DFT results

With r²SCAN, we obtain for tetragonal Hf$_2$GaSb$_3$ (space group P$\bar{4}$m2, #115) (at 3 GPa) a volume of 22 Å³ per atom.

With LDA+U, we obtain for AgFe2IO6 (space group R3) a largest spin moment on one atom of 4.089 μB.

With LDA, we obtain for CaInSn4 (space group C2/m) (remark: doubtful: it relaxed to a cell whose proportions differ from the given one's by over 8%) a computed band gap of 0.0 eV.

With rVV10, we obtain for 1T-TaS$_2$ (space group P$\bar{3}$m1, #164) a density of states within about 0.2 eV of the Fermi level of 0.548 states/eV per atom and a mean Fermi velocity of 4.899 10⁵ m/s.

Calculations on cubic Sn$_6$SiO$_8$ (space group F$\bar{4}$3m, #216) (at 10 GPa) with GGA-PBEsol (remark: without LO-TO splitting) yield a highest zone-center phonon frequency of 926 cm⁻¹.

Calculations on zinc-blende BeSe (space group F-43m) with AFQMC yield a bulk modulus of 80 GPa. In experiments on it, the bulk modulus is 92.2 GPa.

With OFR2, we obtain for monoclinic BeCu$_2$GeTe$_2$Se$_2$ (space group C2, #5) an energy of mixing from BeCu2GeTe4 and BeCu2GeSe4 in the I-4 structure of 22.83 meV/atom.

Calculations on tetragonal MgCdSeS (space group I4$_1$md, #109) with PET-MAD-S 1.6 (machine-learned potential) yield a lowest optical phonon at the zone centre (negative if imaginary) of 60.74 cm⁻¹.

Calculations on tetragonal Ta$_2$W$_2$Mo (space group I4mm, #107) (uniaxial strain ε = +2% along [100]) with r2SCAN+SOC yield a computed band gap of 0.0 eV.

Calculations on orthorhombic Hf$_2$CoN (space group Cmcm, #63) (-2.4% uniaxial deformation along [010], cell otherwise fixed) with GGA-PBEsol yield a density of states within about 0.2 eV of the Fermi level of 0.672 states/eV per atom, an energy relative to the unstrained cell of 8.905 meV/atom and a uniaxial stress, positive in tension of -8.957 GPa.

With r²SCAN, we obtain for trigonal Sn$_3$Pb$_2$Si$_3$ (space group P3m1, #156) ((10$\bar{1}$0)-plane biaxial strain: +1%, cell clamped out of plane) (remark: doubtful: differences from other cells or methods may come from unequal k-meshes, smearings or other settings; without LO-TO splitting) a highest zone-center phonon frequency of 314 cm⁻¹.

Calculations on tetragonal Sc$_2$TiAlC (space group P4/mmm, #123) with MACE-MPA-0 (machine-learned potential) yield an elastic constant C44 of 87.97 GPa, a Poisson's ratio (Hill average) of 0.194, a longitudinal speed of sound in a polycrystal of 7.892 km/s, a transverse speed of sound in a polycrystal of 4.864 km/s and an elastic Debye temperature of 622.5 K.

With SOGGA11-X, we obtain for monoclinic InAlGaP$_3$ (space group Cc, #9) (remark: doubtful: it includes the strain energy of another functional's geometry) an energy of mixing from InAl2P3 and InGa2P3 in the Cc structure of 1.247 meV/atom.

With r²SCAN, we obtain for trigonal SrSbAsO$_6$ (space group P312, #149) a lowest optical phonon at the zone centre (negative if imaginary) of 127.7 cm⁻¹, a mean electronic relative permittivity of 3.265, a long-wavelength refractive index (mean over directions) of 1.807 and a birefringence (extraordinary less ordinary index) of -0.168.

Calculations on VSi2 (space group Fddd) with SevenNet-l3i5 (machine-learned potential) yield a formation energy of -0.5 eV per atom. Measurements on VSi2 (P6222) find a formation enthalpy of -30 kcal/mol, or -0.434 eV/atom (298 K).

Calculations on cubic MgHfIrGa (space group F$\bar{4}$3m, #216) with LDA yield a bulk modulus of 171 GPa.

With HSE, we obtain for NaMoAl2F6 (space group Fm-3m) (on the lattice of NaMoTl2F6) a lowest optical phonon at the zone centre (negative if imaginary) of -133.3 cm⁻¹.

Calculations on KRbLaBiSe4 (space group P2/m) with r²SCAN yield a mean electronic relative permittivity of 6.100 and a long-wavelength refractive index (mean over directions) of 2.470.

Calculations on orthorhombic Ge$_4$Se$_2$STe (space group Cmmm, #65) with r²SCAN (remark: without LO-TO splitting) yield a highest zone-center phonon frequency of 181 cm⁻¹.

Calculations on Ba5In (space group P4/mmm) (+2.4% biaxial strain in the (100) plane) with HSE12 yield a computed band gap of 0.0 eV.

Calculations on orthorhombic GaAl$_2$Bi$_3$ (space group Imm2, #44) with optB88-vdW yield a shear modulus (Hill average) of 21.00 GPa, a Young's modulus (Hill average) of 52.96 GPa, a Poisson's ratio (Hill average) of 0.261, a longitudinal speed of sound in a polycrystal of 3.241 km/s, a transverse speed of sound in a polycrystal of 1.843 km/s and an elastic Debye temperature of 189.0 K.

With HSE, we obtain for rhombohedral Zr$_2$AlN (space group R$\bar{3}$m, #166) (in the Zr$_2$InN lattice) (remark: without LO-TO splitting) a highest zone-center phonon frequency of 500 cm⁻¹.

With r2SCAN+rVV10, we obtain for Ba3Sc4O9 (space group R-3) (+4.5% biaxial strain in the (11-20) plane) an energy relative to the unstrained cell of 46.95 meV/atom and a mean in-plane stress, positive in tension of 10.90 GPa.

Calculations on thortveitite-type Sc$_2$Ge$_2$O$_7$ with MS1 yield a volume of 13 Å³ per atom.

With Stillinger-Weber (force field), we obtain for triclinic Zn$_2$Cd$_2$SSe$_2$Te (space group P1, #1) a shear modulus (Hill average) of 31.60 GPa, a Young's modulus (Hill average) of 81.25 GPa, a highest zone-centre vibration of the computed cell of 414.8 cm⁻¹, an energy of mixing from Zn4SSe2Te and Cd4SSe2Te in the I-4 structure of 8.955 meV/atom, a Poisson's ratio (Hill average) of 0.286 and a longitudinal speed of sound in a polycrystal of 4.413 km/s.

With HSEsol, we obtain for cubic Na$_2$AuBr (space group Fm$\bar{3}$m, #225) a volume of 24 Å³ per atom.

Calculations on Hf2ZrSnS8 (space group C2/m) with rVV10 yield a shear modulus (Hill average) of 20.96 GPa, a Young's modulus (Hill average) of 53.07 GPa, a highest zone-centre vibration of the computed cell of 319.9 cm⁻¹ and a Poisson's ratio (Hill average) of 0.266.

Calculations on rhombohedral SnZrCl$_6$ (space group R$\bar{3}$, #148) with HSE yield a lowest optical phonon at the zone centre (negative if imaginary) of 27.55 cm⁻¹.

With r²SCAN, we obtain for orthorhombic B$_3$As$_2$Sb (space group Imm2, #44) (biaxially strained by -2.4% in the (010) plane) (remark: without LO-TO splitting) a highest zone-center phonon frequency of 719 cm⁻¹.

Calculations on hexagonal SrSe (space group P6$_3$/mmc, #194) with r²SCAN yield a shear modulus (Hill average) of 27.54 GPa, a Young's modulus (Hill average) of 68.34 GPa, an elastic constant C11 of 75.82 GPa, an elastic constant C12 of 30.20 GPa and an elastic constant C13 of 20.74 GPa.

With PET-MAD-S 1.6 (machine-learned potential), we obtain for CsZnTlF4 (space group I4mm) a lowest optical phonon at the zone centre (negative if imaginary) of 36.06 cm⁻¹.

Calculations on trigonal V$_2$SiMoC$_4$ (space group P3m1, #156) (biaxially strained by -0.5% in the (0001) plane) with r²SCAN yield a lowest optical phonon at the zone centre (negative if imaginary) of 84.32 cm⁻¹.